Computed values

ordered Na0.8Li0.2I (Immm), neutral I-site vacancy (site 1 of 3), 50-atom cell by optPBE-vdW => net spin moment of the cell 1.002 μB, largest spin moment on one atom 0.013 μB
PtPdGe (P4/nmm) by r²SCAN => density of states within about 0.2 eV of the Fermi level 0.147 states/eV per atom
TaMo2 (P-3m1), Re substituting for Mo (next to 2 Mo and 6 Ta), 1 in 24 by GGA-PBEsol => substitution energy -0.36 eV
AgLaCs2I6, (10-10)-oriented film, about 7 Å thick by HSEsol => electron affinity 2.18 eV
ScY3La2Te6 (P-1), neutral Sc-on-Y antisite defect (site 1 of 2), 36-atom cell, from the pure elements by DFT-LDA (remark: doubtful: it includes the strain energy of another functional's geometry) => defect formation energy 0.75 eV
SrYIr4 (F-43m) by LDA (VWN) => density of states within about 0.4 eV of the Fermi level 0.795 states/eV per atom
Mo2Nb (I4/mmm), (001) surface plane, 19.1 Å film by HSE => density of states within about 0.2 eV of the Fermi level 0.795 states/eV per atom
γ-TeO2, Y dopant on a Te site, 1 in 8 by HSE => substitution energy -5.56 eV